Calculated properties

Formula	Space group	Case	Functional	Remark	Result
cubic CoSi₂	Fm3̄m, cubic	vacancy-mediated cobalt self-diffusion, self-diffusion, element-rich limits from the pure elements or the onset of spontaneous vacancy formation, other compounds neglected	PBEsol on r2SCAN geometries	the same calculation in r2SCAN missed its lab check; diffusion in real samples may be far faster	activation energy of diffusion with equilibrium vacancies, Co-rich 4.82 eV; activation energy of diffusion with equilibrium vacancies, Si-rich 3.08 eV
bare Pt(111)	-	one impact of a neutral 6.8 eV Xe atom, incident at 30° from the normal, on a line that passes 1.38 Å from Pt at the top and 1.86 Å from Pt at the top, slab at 0 K, at the moment of the greatest force on the projectile	r2SCAN+rVV10 on r2SCAN geometries	not checked against measurements; one trajectory, not a mean	potential energy with respect to the substrate at rest and the projectile at infinite separation 2.83 eV
the aqueous equilibrium [Zn(H2O)6]²⁺ + Br⁻ ⇌ [ZnBr(H2O)5]⁺ + H2O	-	-	ωB97M-V/SMD//B3LYP-D4 with no outer waters	this method missed its lab check; the method's mean absolute error on like measurements is 8.1 log units	lg K for complex formation at 25 °C 6.0; standard Gibbs free energy change for the reaction at 25 °C -34.1 kJ/mol
reaction Si(OH)₃-OZr(OH)₃ + H2O assisted by H₃PO₄ (aqueous Si–O cleavage, Zr silicate cluster model)	-	microsolvated by 3 extra waters, 1 mol/L etchant, associative route	r2SCAN-D4/SMD//B3LYP-D4	this method missed its lab check; the change with temperature is unreliable; the metal has fewer neighbors than in many solids, so may react far more easily than its film; the metal may hold too few waters; forms with a further bridge, which can be much lower, were left out	lg(k/s⁻¹) per bond from Eyring theory at 80 °C and c(etchant) = 1 mol/L 0.0; lg(k/s⁻¹) per bond from Eyring theory at 160 °C and c(etchant) = 1 mol/L 2.1